Simulation summary

When BiRhTe in P213 is calculated with r2SCAN+rVV10, the bulk modulus K is 108 GPa.
We ran r2SCAN on CoGa2F9 in C2/m and found that its bulk modulus K is 110 GPa.
When SmCo4Sn6 in I-42m is calculated with r2SCAN+rVV10, the bulk modulus K is 115 GPa.
We ran r2SCAN+rVV10 on CuInSnS4 in I-4 and found that its bulk modulus K is 41 GPa.
When HgInAsTe in R3m, No. 160 is calculated with r2SCAN+rVV10, the bulk modulus K is 50 GPa.
We ran r2SCAN on Zr9Mo4B in P63/mmc and found that its bulk modulus K is 136 GPa.
We ran r2SCAN on Hf2ZrN4 in Pnma and found that its bulk modulus K is 196 GPa.
We ran r2SCAN+rVV10 on Ag$_2$HgGeSeS$_3$ in Pmn2$_1$, No. 31 and found that its bulk modulus K is 55 GPa.
We ran r2SCAN+rVV10 on LiTiO(AsO$_4$) in Pnma, No. 62 and found that its bulk modulus K is 107 GPa.
When LaY$_2$Ir in Pnma, No. 62 is calculated with r2SCAN, the bulk modulus K is 55 GPa.
When RbAu$_3$Ga$_2$ in Pnma, No. 62 is calculated with r2SCAN, the bulk modulus K is 67 GPa.
When Gd$_2$Co$_2$GaC in Immm, No. 71 is calculated with r2SCAN, the bulk modulus K is 113 GPa.
When Th2OsGe in P21/m is calculated with r2SCAN+rVV10, the bulk modulus K is 101 GPa.
We ran r2SCAN+rVV10 on GaNaTe2 in I4/mcm and found that its bulk modulus K is 27 GPa.
We ran r2SCAN+D4 on NbSeS in Pnma and found that its bulk modulus K is 43 GPa.
We ran r2SCAN on Gd2Co7-type La$_2$Ni$_7$ and found that its bulk modulus K is 131 GPa.
We ran r2SCAN on fcc Ir in Fm-3m and found that its bulk modulus K is 380 GPa. When Ir (Fm-3m) is measured, the bulk modulus is 370.37 GPa (cubic, 298 K).
We ran r2SCAN on Y$_4$TiN$_5$ in Immm, No. 71 and found that its bulk modulus K is 184 GPa.
When Y4IrGa3 in Pmm2 is calculated with r2SCAN, the bulk modulus K is 79 GPa.
When NaBeMnF5 in P-1 is calculated with r2SCAN+U, the bulk modulus K is 49 GPa.
We ran r2SCAN on Th$_4$Pd$_{15}$Tl in P4/mmm, No. 123 and found that its bulk modulus K is 146 GPa.
We ran r2SCAN+U on LiNiIrF$_6$ in P4$_2$nm, No. 102 and found that its bulk modulus K is 93 GPa.
When LiBiBr$_4$ in C2/m, No. 12 is calculated with r2SCAN+D4, the bulk modulus K is 14 GPa.
When Cu2MnGeSe4 in I-42m is calculated with r2SCAN, the bulk modulus K is 65 GPa.